Calculations on Si2Cl6 adsorbate on Co/Si-terminated CoSi(100) with a preadsorbed iPr-dad density of 0.6 nm⁻² (1.56 nm² cell, iPr-dad: 1,4-diisopropyl-1,4-diazabutadiene) with rev-vdW-DF2 (remark: an adsorbed state may be short-lived) yield a shortest bond from adsorbate Si to surface Co of 2.26 Å, a shortest bond from adsorbate Cl to surface Co of 2.28 Å, a longest Cl-Si bond length within the adsorbate of 2.38 Å and a Si-Si bond length within the adsorbate of 2.43 Å.